First-principles data

When a shorted capacitor of wurtzite Al0.67Sc0.33N (0001) on Pt(111) and under Ti(0001) (8 cation planes thick, ordered alloy with zigzag chains of the rarer cation, fcc Pt and hcp Ti strained to fit the film, single domain) is calculated with TASK on r²SCAN+rVV10 geometries (remark: not checked against measurements; an electrode reconstructed; an interface reacted), the Φ$_{Bn}$(P↑) − Φ$_{Bn}$(P↓), averaged over both interfaces is -0.50 eV.

We ran LDA on r²SCAN+rVV10 geometries on a short-circuited W(110)/wurtzite Al$_{0.67}$Sc$_{0.33}$N(0001)/W(110) capacitor (8 cation planes thick, ordered alloy with zigzag chains of the rarer cation, bcc W strained to fit the film, abrupt single-domain model, with 1 N added for each outermost cation at its top interface) (remark: not checked against measurements; an electrode reconstructed) and found that its Φ$_{Bn}$(P↑) − Φ$_{Bn}$(P↓), averaged over both interfaces is -0.30 eV and its up-polarity energy with respect to down polarity is -2.48 J m-2.